DFT results

## amorphous Ga2O3, reaction Ga-O + NH3 → Ga-NH2 + H-O of one molecule with one Ga-O bond, lowest found in a search over such bonds
r²SCAN+rVV10 results
remark: barely checked against measurements; a learned potential made the glass; probably about 0.2 eV too low, to judge by coupled cluster on molecules; the search is unsure in glasses with a metal; the attacked bond doesn't fully break; includes a lasting rearrangement of the glass
transition-state energy (relative to the free gas and the empty glass): -0.32 eV

## amorphous Ga-Zn-O with Ga:Zn = 1:1, O atom (bonded to 2 Ga and 1 Zn; 3.84 Å from the defect) at an O vacancy with one H 3.9 Å away (charge -1; as H on metal; the missing O was bonded to 3 Ga; the metals nearest to the vacant site are Ga at 1.3 Å, Ga at 1.5 Å, Zn at 1.8 Å, Zn at 3.2 Å and Zn at 3.3 Å)
DFT-r2SCAN results
remark: such values missed their lab check; a learned potential made the glass; metals trap two of the electrons
quadrupole coupling C_Q of ¹⁷O: 4.92 MHz
field-gradient asymmetry η: 0.43